DFT results

formula, symmetry, system, theory, result
KIrS2, P-3m1, -, WC, hole mass (harmonic mean over directions) 0.928 m_e
Na2CdSiSeS3, P2, -, PBEsol, hole mass (harmonic mean over directions) 0.940 m_e; energy relative to the Cm order -0.136 meV/atom
wurtzite-stannite Cu2CdGeS4, Pmn21, +0.8% uniaxial strain along [001], PBEsol, "hole mass (harmonic mean over directions) 0.311 m_e; energy relative to the unstrained cell 0.419 meV/atom; uniaxial stress, positive in tension 0.947 GPa"
trigonal BaZnS2O8, P-3, -, PBEsol, hole mass (harmonic mean over directions) 1.761 m_e; shear modulus (Hill average) 30.37 GPa; Young's modulus (Hill average) 73.51 GPa; elastic constant C11 81.50 GPa; elastic constant C12 10.46 GPa